Computed values

Crystal & Space group & Functional & Onset of direct absorption at 1 per μm [eV] & Calculated onset above band gap [eV] & Onset of direct absorption at 10 per μm [eV] & Direct absorption at 589 nm [per μm] & Efficiency of an ideal solar cell 0.5 μm thick by direct absorption [%] \\
\hline
RaIn$_2$O$_4$ & P2$_1$/m & r²SCAN shifted to the HSE06 gap & 3.99 & 0.61 & 4.49 & 0.00 & 0.1 \\